Task: estimate the r2SCAN+rVV10 result for RbCeFeS3 (space group Cmcm, No. 63).
Answer: volume per atom 26.3 Å^3/atom

Q: What does r2SCAN+U+rVV10 give for Sr2VCl6 (space group P21/c, No. 14)?
A: The magnetization is 0.16 T.

Task: estimate the r²SCAN result for Ti12IrIn3 (space group P4/mmm, No. 123).
Answer: average Bader volume per Ti atom 14.5 Å³, average Bader volume per Ir atom 28.0 Å³ and average Bader volume per In atom 28.2 Å³

Task: estimate the r2SCAN+rVV10 result for Cs2GeI2Br2 (space group I4/mmm, No. 139).
Answer: bromine electric field gradient (V_zz) 30.1 ×10²¹ V/m², EFG asymmetry parameter η at the Br site 0.11, modulus of the bromine nuclear quadrupole coupling e²Qq/h 225 MHz and frequency of the uppermost Br NQR line 113 MHz